Calculations on a Ga atom (bonded to 4 O; 3.89 Å from the defect) at an O vacancy holding one H (charge -1; as H on metal; the missing O was bonded to 3 Ga; nearest metals Ga at 1.4 Å, Zn at 2.0 Å, Ga at 2.3 Å, Zn at 3.0 Å and Ga at 3.2 Å) in amorphous indium gallium zinc oxide with an atomic ratio of In:Ga:Zn = 1:2:1 with LAK on r2SCAN geometries (remark: such values missed their lab check; a learned potential made the glass; metals trap two of the electrons, and in HSE06 such forms are almost never as stable as charge +1; the sign means little, as η is near 1) yield a ⁷¹Ga quadrupolar coupling constant C_Q of 15.3 MHz. With RPBE + Boltzmann transport, we obtain for Ti2PbC (space group P63/mmc) (remark: the same calculation in r2SCAN missed its lab check) a ρa(373 K), phonon-limited of 20.6 μΩ-cm, a c-axis phonon-limited resistivity at 373 K of 88.7 μΩ-cm and a ρph,avg at 373 K (average over directions) of 27.7 μΩ-cm. Calculations on the point defect Ga_Cd in zinc-blende cadmium monosulfide with HSE06 yield a minimum Ga–S interatomic distance in charge state +1 of 2.33 Å and a displacement of Ga from the lattice site in charge state +1 of 0.01 Å. Calculations on CH2CHCHC* dissociation to CHCHCHC* + H* on the TiN(100) surface exposing both N and Ti with harmonic transition-state theory on RPBE//rev-vdW-DF2 yield a log₁₀ of the forward rate constant kf (s⁻¹) at 200 °C of 0.3, a log₁₀ of the forward rate constant kf (s⁻¹) at 300 °C of 2.4, a log₁₀ of the forward rate constant kf (s⁻¹) at 400 °C of 3.9 and a 300 °C reverse rate constant per site at unit coverages, log10(k/s⁻¹) of 9.0. Calculations on the reaction TiCl4* + AlI2* → AlClI2* + TiCl3* on Al-terminated γ-TiAl(110) with rev-vdW-DF2 (remark: this method missed its lab check; further bonds break past the saddle) yield an activation energy relative to the separately adsorbed reactants of 0.46 eV. With LAK on r2SCAN geometries, we obtain for an O atom (bonded to 1 In, 1 Ga and 2 Zn; 3.57 Å from the defect) at interstitial H (charge -1; as a hydroxyl; nearest metals Zn at 2.4 Å, In at 2.7 Å, In at 2.8 Å, Ga at 2.8 Å and Ga at 3.0 Å) in amorphous indium gallium zinc oxide with an atomic ratio of In:Ga:Zn = 1:3:2 (remark: such values missed their lab check; a learned potential made the glass; it may ionize in a larger cell; metals trap two of the electrons, and in HSE06 such forms are almost never as stable as charge +1; the sign means little, as η is near 1) a nuclear quadrupole coupling constant C_Q of ¹⁷O of -2.20 MHz. Calculations on SeOCl2 → SeCl2 + O (gas phase) with ωB97M-V//ωB97X-D3(BJ) (remark: not checked against measurements) yield a BDE(0 K) of 3.54 eV. With LAK ΔSCF on r2SCAN geometries, we obtain for a Zr atom (bonded to 7 O at 2.06 to 2.40 Å; 4.8 Å into the amorphous ZrO2 from the electrode's outer plane) in a stack of amorphous ZrO2 between Pt(111) electrodes (remark: atoms' shifts narrowly missed their lab check; one small model of the interface; the shift's zero is unsure by a few tenths of an eV) an EB − ⟨EB⟩ for Zr 3d (average taken in amorphous ZrO2, 3–5.5 Å from the metal) of 0.11 eV.